Si dangling bond (backed by two Si and one Ge) with added H near the interface of nitrided SiO2 on Si0.75Ge0.25(110) strained to Si, d_int = 1.0 Å (in Si0.75Ge0.25, from interface #2)
functional: HSE06
remark: one site in one model; a lower structure may be missing; this method missed its lab check
H binding energy at fixed charge state q = 0 (free-atom reference, positive = bound): 3.43 eV
E_bind(H) (relative to the isolated atom, εF at the VBM of Si0.75Ge0.25, positive if exothermic): 3.43 eV
binding energy relative to an isolated H atom with the Fermi level at midgap of Si0.75Ge0.25 (positive = bound): 3.43 eV
energy gain on capture of a neutral H atom from vacuum (Fermi level at the Si0.75Ge0.25 conduction-band minimum, positive if exothermic): 3.18 eV

N dangling bond back-bonded to two Si with H added, near the interface of Si3N4 with the polar faces of GaN, 1.8 Å inside the a-Si3N4 layer, measured from interface 2 with the N-face (000-1) of GaN
functional: HISS
remark: one site in one model; a lower structure may be missing; a form with H as a separate proton is probably lower; not checked against measurements
H binding energy at fixed charge state q = 0 (free-atom reference, positive = bound): 4.78 eV
E_bind(H) (relative to the isolated atom, εF at the VBM of GaN, positive if exothermic): 4.78 eV

SiO2 on Si0.5Ge0.5(001) strained to Si, Si dangling bond (backed by two Si and one Ge, a centre of the Pb family) with added H near the interface, 0.9 Å into the Si0.5Ge0.5 from interface 1
functional: HSE06
remark: one site in one model; a lower structure may be missing; this method missed its lab check
H binding energy at fixed charge state q = 0 (free-atom reference, positive = bound): 3.42 eV
E_bind(H) (relative to the isolated atom, εF at the VBM of Si0.5Ge0.5, positive if exothermic): 3.42 eV
binding energy relative to an isolated H atom with the Fermi level at midgap of Si0.5Ge0.5 (positive = bound): 3.36 eV
energy gain on capture of a neutral H atom from vacuum (Fermi level at the Si0.5Ge0.5 conduction-band minimum, positive if exothermic): 2.99 eV

an O vacancy with added H near the interface of HfO2/SiO2 on Si(001) (model 2), 0.8 Å into the amorphous SiO2 from interface 1, the upper (001) face of Si against SiO2
functional: HISS
remark: one site in one model; the passivant doesn't stay bonded at the defect; its depth differs with its charge; not checked against measurements
energy gained on binding a free hydrogen atom when the Fermi level lies at the conduction band minimum of silicon: 1.70 eV

Ca on Ga's site with added H near the interface of Al2O3 on GaN(0001), Ga-face GaN(0001)/Al2O3, interface no. 1, 3.3 Å on the GaN side
functional: r2SCAN
remark: one site in one model; not checked against measurements
H binding energy at fixed charge state q = +1 (free-atom reference, positive = bound): 3.52 eV

C on Si's site with added H near the interface of SiO2 on 4H-SiC(11-20), 6.8 Å into the 4H-SiC from interface 1
functional: HSE06
remark: one site in one model; not checked against measurements
H binding energy at fixed charge state q = 0 (free-atom reference, positive = bound): 1.63 eV
H binding energy Eb (vs. free atom, positive = bound, EF at the 4H-SiC VBM): 3.09 eV
energy cost of removing the bound H as a free atom with EF at mid-gap of 4H-SiC: 1.63 eV
BE w.r.t. free H atom (positive = bound, EF at 4H-SiC CB edge): 2.17 eV

O-deficient site (V_O) with added H close to the a-HfO2/a-SiO2 interface, distance from interface 1 into the amorphous SiO2: 5.5 Å
functional: HISS
remark: one site in one model; not checked against measurements
H binding energy at fixed charge state q = +1 (free-atom reference, positive = bound): 3.99 eV
H binding energy at fixed charge state q = 0 (free-atom reference, positive = bound): 0.26 eV
energy released on binding a free H atom, with the Fermi level at mid-gap of amorphous HfO2: 2.12 eV

Sn_Ga with added H near the a-Al2O3/a-InGa3Zn2O8 interface, distance from interface 1 into the amorphous InGa3Zn2O8: 0.7 Å
functional: HISS
remark: one site in one model; its depth differs with its charge; not checked against measurements
H binding energy at fixed charge state q = +1 (free-atom reference, positive = bound): 2.21 eV

Si on Ga's site with added H near the interface of SiO2 on the polar faces of GaN, Ga-face GaN(0001)/SiO2, interface no. 1, 3.3 Å on the GaN side
functional: HISS
remark: one site in one model; its depth differs with its charge; not checked against measurements
H binding energy at fixed charge state q = +1 (free-atom reference, positive = bound): 0.92 eV

C on O's site with added H near the interface of amorphous SiO2 on β-Ga2O3(-201), site 3.2 Å deep in the β-Ga2O3 layer from interface 1
functional: HISS
remark: one site in one model; the passivant doesn't stay bonded at the defect; its depth differs with its charge; not checked against measurements
H binding energy at fixed charge state q = -1 (free-atom reference, positive = bound): 4.08 eV
binding energy (positive if bound) relative to a free H atom (Fermi level at the CBM of β-Ga2O3): 1.60 eV

H-decorated V_S near the interface between amorphous HfO2 and monolayer MoS2, 1.5 Å from interface 1, on the MoS2 monolayer side
functional: HISS
remark: one site in one model; the passivant doesn't stay bonded at the defect; a broken-symmetry spin state; its depth differs with its charge; not checked against measurements
H binding energy at fixed charge state q = 0 (free-atom reference, positive = bound): 4.03 eV
energy to remove the bound H as a free atom, with EF at mid-gap in monolayer MoS2: 4.03 eV
energy released on binding a free H atom, Fermi level at the conduction band minimum of monolayer MoS2: 2.84 eV

V_O–H complex near the o-Hf0.5Zr0.5O2(100)/a-SiO2 interface, distance from interface 1 into the amorphous SiO2: 1.9 Å
functional: r2SCAN
remark: one site in one model; the passivant doesn't stay bonded at the defect; not checked against measurements
H binding energy at fixed charge state q = +1 (free-atom reference, positive = bound): 5.18 eV
binding energy (positive if bound) relative to a free H atom (Fermi level at mid-gap of orthorhombic Hf0.5Zr0.5O2): 3.29 eV

Si on As's site with added H near the interface of Al2O3 on As-terminated In0.5Ga0.5As(001), depth 3.8 Å in the In0.5Ga0.5As, upper As-terminated (001) face against Al2O3, interface 1
functional: r2SCAN
remark: one site in one model; the passivant doesn't stay bonded at the defect; its depth differs with its charge; not checked against measurements
H binding energy at fixed charge state q = -1 (free-atom reference, positive = bound): 1.19 eV

C substituting for O together with added H near the amorphous SiO2/amorphous InGaZnO4 interface (structural model 2), distance from interface 1 into the amorphous InGaZnO4: 6.6 Å
functional: HSE06
remark: one site in one model; includes a wider rearrangement of the stack; an unsure charge correction; the passivant doesn't stay bonded at the defect; its depth differs with its charge; not checked against measurements
detachment energy of hydrogen as a free atom when the Fermi level lies at the valence band edge of amorphous InGaZnO4: 5.61 eV
energy released on binding a free H atom, with the Fermi level at mid-gap of amorphous InGaZnO4: 4.30 eV

C_O with added H near the a-Al2O3/a-InGaZn4O7 interface, distance from interface 1 into the amorphous InGaZn4O7: 1.9 Å
functional: r2SCAN
remark: one site in one model; includes a wider rearrangement of the stack; an unsure charge correction; the passivant doesn't stay bonded at the defect; not checked against measurements
detachment energy of hydrogen as a free atom when the Fermi level lies at the valence band edge of amorphous InGaZn4O7: 3.67 eV
energy released on binding a free H atom, with the Fermi level at mid-gap of amorphous InGaZn4O7: 3.01 eV
energy required to remove the H atom to a free atom, with the Fermi level at the CBM of amorphous InGaZn4O7: 2.35 eV

substitutional P on the Si sublattice with added H, close to the interface of SiO2 on Si(001) (model 3), 7.7 Å from interface 1 on the Si side
functional: r2SCAN
remark: one site in one model; the passivant doesn't stay bonded at the defect; not checked against measurements
H binding energy with respect to the isolated atom, Fermi energy at the centre of the Si band gap (positive if binding is favourable): 1.23 eV
energy gained on binding a free hydrogen atom when the Fermi level lies at the conduction band minimum of silicon: 1.61 eV

V_N + H near the Si3N4/Si(001) interface, distance from interface 1 into the amorphous Si3N4: 0.3 Å
functional: HSE06
remark: one site in one model; the defect moves or rebonds away from this site; includes a wider rearrangement of the stack; not checked against measurements
H binding energy at fixed charge state q = +1 (free-atom reference, positive = bound): 1.32 eV

C on O's site with added H near the interface of amorphous HfO2 on amorphous InGaZnO4, 1.0 Å into the amorphous InGaZnO4 from interface 2
functional: r2SCAN
remark: one site in one model; includes a wider rearrangement of the stack; the passivant doesn't stay bonded at the defect; an unsure charge correction; not checked against measurements
H binding energy at fixed charge state q = +6 (free-atom reference, positive = bound): 1.29 eV
H binding energy at fixed charge state q = +5 (free-atom reference, positive = bound): 3.99 eV
detachment energy of hydrogen as a free atom when the Fermi level lies at the valence band edge of amorphous InGaZnO4: 4.13 eV
energy released on binding a free H atom, with the Fermi level at mid-gap of amorphous InGaZnO4: 3.38 eV
energy required to remove the H atom to a free atom, with the Fermi level at the CBM of amorphous InGaZnO4: 2.96 eV

O-deficient site (V_O) with added H close to the a-HfO2/a-Al2O3 interface, distance from interface 1 into the amorphous Al2O3: 0.1 Å
functional: HISS
remark: one site in one model; a lower structure may be missing; the passivant doesn't stay bonded at the defect; not checked against measurements
H binding energy at fixed charge state q = +2 (free-atom reference, positive = bound): 0.64 eV

near-interface O dangling-bond defect (O bonded to two Al) with additional H in a-Al2O3/monolayer MoS2, distance from interface 1 into the amorphous Al2O3: 1.2 Å
functional: HISS
remark: one site in one model; includes a wider rearrangement of the stack; a lower structure may be missing; not checked against measurements
H binding energy at fixed charge state q = 0 (free-atom reference, positive = bound): 5.64 eV

C dangling bond (backed by three C) with added H near the interface of SiO2 on diamond(111), 0.9 Å into the diamond from interface 1
functional: HSE06
remark: one site in one model; a lower structure may be missing; not checked against measurements
H binding energy at fixed charge state q = 0 (free-atom reference, positive = bound): 4.51 eV
binding energy (positive if bound) relative to a free H atom (Fermi level at the VBM of diamond): 4.51 eV
binding energy (positive if bound) relative to a free H atom (Fermi level at mid-gap of diamond): 4.51 eV
binding energy (positive if bound) relative to a free H atom (Fermi level at the CBM of diamond): 2.41 eV

N_O with added H near the a-Al2O3/a-InGaZnO4 interface, distance from interface 2 into the amorphous InGaZnO4: 6.6 Å
functional: HISS
remark: one site in one model; the passivant doesn't stay bonded at the defect; includes a wider rearrangement of the stack; not checked against measurements
H binding energy at fixed charge state q = 0 (free-atom reference, positive = bound): 5.25 eV

Si on Ga's site with added H near the interface of Si3N4 on the polar faces of Al0.25Ga0.75N, interface 1: metal-face Al0.25Ga0.75N(0001)/Si3N4, 3.2 Å into Al0.25Ga0.75N
functional: r2SCAN
remark: one site in one model; the passivant doesn't stay bonded at the defect; its depth differs with its charge; not checked against measurements
H binding energy at fixed charge state q = +1 (free-atom reference, positive = bound): 0.83 eV